Calculated properties

Crystal; Space group; System; Method; Result
YScTa2O8; #3; uniaxially strained by +1.6% along [010], zero transverse strain; MACE-MPA-0 (machine-learned potential); "energy relative to the unstrained cell 1.938 meV/atom; uniaxial stress, positive in tension 3.082 GPa"
CsRbZrF6; P-3m1; +1.5% uniaxial strain along [1-100]; DFT (PBEsol); "energy relative to the unstrained cell 0.218 meV/atom; uniaxial stress, positive in tension 0.443 GPa"
AgCuCl2; #156; (0001) in-plane biaxial strain of -2.4%; DFT (PBE); "energy relative to the unstrained cell 3.113 meV/atom; mean in-plane stress, positive in tension -0.824 GPa"
orthorhombic niobyl phosphate; -; uniaxial strain ε = +1% along [100]; DFT (PBEsol); "energy relative to the unstrained cell 0.742 meV/atom; uniaxial stress, positive in tension 1.770 GPa"